First-principles data

compound	space group	system	method	birefringence at 589 nm, if that lies below the direct gap
Cs₃S₃Sb	P2₁3, no. 198	gap: HSE06, wavelength: 589, thickness: 500	r2SCAN+rVV10 with independent particles and HSE06's gap, at 589 nm	0.000